DFT results

Within DFT (r2SCAN), GdRu₂AlC (Cmcm, #63) is found to have a largest local moment of 7.01 μ_B, a saturation magnetisation μ_0M_s of 0.00 T, a Fermi-level spin polarization magnitude of 0.0 % and an E(lowest non-FM order) − E(FM) of -2 meV per magnetic atom.
CrNiRh (P4mm, #99) was studied in DFT (r2SCAN), where its largest local moment equals 2.80 μ_B, its saturation magnetisation μ_0M_s equals 0.00 T, its Fermi-level spin polarization magnitude equals 0.0 % and its E(lowest non-FM order) − E(FM) equals -261 meV per magnetic atom.
GdRu₄Ge₄Sb₂ (I4̄2m, #121) was studied in DFT (r2SCAN), where its largest local moment equals 7.06 μ_B, its saturation magnetisation μ_0M_s equals 0.00 T, its Fermi-level spin polarization magnitude equals 0.0 % and its E(lowest non-FM order) − E(FM) equals -1 meV per magnetic atom.
Within DFT-PBE, Fe₃Co₃Ga₂ (Im3̄m, #229) is found to have a largest local moment of 2.40 μ_B, a saturation magnetisation μ_0M_s of 1.37 T, a Fermi-level spin polarization magnitude of 83 % and an E(lowest non-FM order) − E(FM) of 89 meV per magnetic atom.